Calculated properties

At the PBE0-D3(BJ) level, the gas-phase reaction HfEt(OMe)3 → HfEt(OMe)2 + OMe (remark: not checked against measurements) shows a bond dissociation energy at 298 K (as an enthalpy) of 490.7 kJ/mol and a ΔrS(298 K, 1 bar) of 182 J/(mol K). According to r2SCAN-D4//PBE0-D3(BJ), the gas-phase reaction ScCl3(C2H4) → ScCl3 + C2H4 (remark: not checked against measurements) has a bond dissociation energy at 298 K (as an enthalpy) of 79.1 kJ/mol. According to CCSD(T)//PBE0-D3(BJ), the gas-phase reaction Zn(dmae)2 → Zn(dmae) + dmae (dmae: 2-dimethylaminoethoxo) (remark: not checked against measurements) has a bond dissociation energy at 298 K (as an enthalpy) of 443.1 kJ/mol. According to r2SCAN-D4//PBE0-D3(BJ), the gas-phase reaction Si(SiH3)(OMe)3 → Si(OMe)3 + SiH3 has a bond dissociation energy at 298 K (as an enthalpy) of 307.1 kJ/mol. According to r2SCAN-D4//PBE0-D3(BJ), the gas-phase reaction Si(vinyl)(OMe)3 → Si(OMe)3 + vinyl (remark: not checked against measurements) has a bond dissociation energy at 298 K (as an enthalpy) of 402.2 kJ/mol. At the ωB97M(2)//PBE0-D3(BJ) level, the gas-phase reaction Ta(CF3)Cl4 → TaCl4 + CF3 shows a bond dissociation energy at 298 K (as an enthalpy) of 208.0 kJ/mol. According to PBE0-D3(BJ), the gas-phase reaction AlCl(OiPr)2 → Al(OiPr)2 + Cl (remark: not checked against measurements) has a bond dissociation energy at 298 K (as an enthalpy) of 487.0 kJ/mol and a ΔrS(298 K, 1 bar) of 145 J/(mol K). At the CCSD(T)//PBE0-D3(BJ) level, the gas-phase reaction InHEt2 → InEt2 + H (remark: not checked against measurements) shows a bond dissociation energy at 298 K (as an enthalpy) of 294.7 kJ/mol. At the ωB97M(2)//PBE0-D3(BJ) level, the gas-phase reaction GeCl3(NEtMe) → GeCl2(NEtMe) + Cl shows a bond dissociation energy at 298 K (as an enthalpy) of 374.6 kJ/mol. At the PBE0-D3(BJ) level, the gas-phase reaction Si(vinyl)F3 → SiF3 + vinyl (remark: not checked against measurements) shows a bond dissociation energy at 298 K (as an enthalpy) of 435.1 kJ/mol and a ΔrS(298 K, 1 bar) of 175 J/(mol K). According to CCSD(T)//PBE0-D3(BJ), the gas-phase reaction CH2I2 → CH2I + I has a bond dissociation energy at 298 K (as an enthalpy) of 211.3 kJ/mol. According to CCSD(T)//PBE0-D3(BJ), the gas-phase reaction MgCp(iPr) → MgCp + iPr (remark: not checked against measurements) has a bond dissociation energy at 298 K (as an enthalpy) of 221.7 kJ/mol. According to ωB97M-V//PBE0-D3(BJ), the gas-phase reaction InH2(OiPr) → InH2 + OiPr (remark: not checked against measurements) has a bond dissociation energy at 298 K (as an enthalpy) of 332.3 kJ/mol, a ΔGr at 298 K and 1 bar of 284 kJ/mol, a ΔGr at 500 K and 1 bar of 251 kJ/mol and a ΔGr at 700 K and 1 bar of 218 kJ/mol. According to PBE0-D3(BJ), the gas-phase reaction In(hfac) → In + hfac (hfac: hexafluoroacetylacetonato) (remark: not checked against measurements; spin-orbit coupling is treated only roughly) has a bond dissociation energy at 298 K (as an enthalpy) of 405.7 kJ/mol and a ΔrS(298 K, 1 bar) of 143 J/(mol K). According to r2SCAN-D4//PBE0-D3(BJ), the gas-phase reaction NbCl5(CO) → NbCl5 + CO (remark: not checked against measurements) has a bond dissociation energy at 298 K (as an enthalpy) of 36.7 kJ/mol. According to r2SCAN-D4//PBE0-D3(BJ), the gas-phase reaction As(OtBu)3 → As(OtBu)2 + OtBu (remark: not checked against measurements) has a bond dissociation energy at 298 K (as an enthalpy) of 302.3 kJ/mol. According to r2SCAN-D4//PBE0-D3(BJ), the gas-phase reaction CoH(CO)4 → Co(CO)4 + H (remark: not checked against measurements) has a bond dissociation energy at 298 K (as an enthalpy) of 265.3 kJ/mol. According to CCSD(T)//PBE0-D3(BJ), the gas-phase reaction WCl5(py) → WCl5 + pyridine (py: pyridine) (remark: spin-orbit coupling is treated only roughly) has a bond dissociation energy at 298 K (as an enthalpy) of 127.2 kJ/mol. At the PBE0-D3(BJ) level, the gas-phase reaction IrCp(C2H4)(CO) → IrCp(CO) + C2H4 (remark: not checked against measurements; a ground state's spin is unsure) shows a bond dissociation energy at 298 K (as an enthalpy) of 257.9 kJ/mol and a ΔrS(298 K, 1 bar) of 181 J/(mol K). According to r2SCAN-D4//PBE0-D3(BJ), the gas-phase reaction Zn(acac)2(NH3) → Zn(acac)2 + NH3 (acac: acetylacetonato) (remark: not checked against measurements) has a bond dissociation energy at 298 K (as an enthalpy) of 35.5 kJ/mol. At the CCSD(T)//PBE0-D3(BJ) level, the gas-phase reaction InCl2(NHtBu) → InCl2 + NHtBu (remark: not checked against measurements) shows a bond dissociation energy at 298 K (as an enthalpy) of 272.3 kJ/mol. According to ωB97M-V//PBE0-D3(BJ), the gas-phase reaction CoCp(C2H4)2 → CoCp(C2H4) + C2H4 (remark: this method missed its lab check; unsure, as CCSD(T) disagrees) has a bond dissociation energy at 298 K (as an enthalpy) of 45.0 kJ/mol, a ΔGr at 298 K and 1 bar of -10 kJ/mol, a ΔGr at 500 K and 1 bar of -47 kJ/mol and a ΔGr at 700 K and 1 bar of -82 kJ/mol. At the r2SCAN-D4//PBE0-D3(BJ) level, the gas-phase reaction YCp3(NCMe) → YCp3 + MeCN (NCMe: acetonitrile) (remark: not checked against measurements) shows a bond dissociation energy at 298 K (as an enthalpy) of 66.1 kJ/mol. At the CCSD(T)//PBE0-D3(BJ) level, the gas-phase reaction Pd(dmp)2 → Pd(dmp) + dmp (dmp: 3-dimethylaminopropyl) (remark: not checked against measurements) shows a bond dissociation energy at 298 K (as an enthalpy) of 365.9 kJ/mol. At the CCSD(T)//PBE0-D3(BJ) level, the gas-phase reaction ZrF3(OH) → ZrF3 + OH (remark: not checked against measurements) shows a bond dissociation energy at 298 K (as an enthalpy) of 540.1 kJ/mol. According to r2SCAN-D4//PBE0-D3(BJ), the gas-phase reaction TiCl3(OiPr) → TiCl3 + OiPr (remark: not checked against measurements) has a bond dissociation energy at 298 K (as an enthalpy) of 414.8 kJ/mol. At the ωB97M(2)//PBE0-D3(BJ) level, the gas-phase reaction SnEt4 → SnEt3 + Et shows a bond dissociation energy at 298 K (as an enthalpy) of 277.1 kJ/mol. According to CCSD(T)//PBE0-D3(BJ), the gas-phase reaction SbH → Sb + H has a bond dissociation energy at 298 K (as an enthalpy) of 238.8 kJ/mol. According to PBE0-D3(BJ), the gas-phase reaction WF5(NHMe) → WF5 + NHMe (remark: not checked against measurements) has a bond dissociation energy at 298 K (as an enthalpy) of 312.6 kJ/mol and a ΔrS(298 K, 1 bar) of 199 J/(mol K). At the r2SCAN-D4//PBE0-D3(BJ) level, the gas-phase reaction NbBr3 → NbBr2 + Br (remark: not checked against measurements) shows a bond dissociation energy at 298 K (as an enthalpy) of 363.8 kJ/mol. At the PBE0-D3(BJ) level, the gas-phase reaction PH2(OtBu) → PH2 + OtBu (remark: not checked against measurements) shows a bond dissociation energy at 298 K (as an enthalpy) of 312.4 kJ/mol and a ΔrS(298 K, 1 bar) of 171 J/(mol K). At the CCSD(T)//PBE0-D3(BJ) level, the gas-phase reaction Cu(nacnac)(OH2) → Cu(nacnac) + H2O (nacnac: N,N'-dimethyl-2,4-pentanediiminato) shows a bond dissociation energy at 298 K (as an enthalpy) of 25.7 kJ/mol.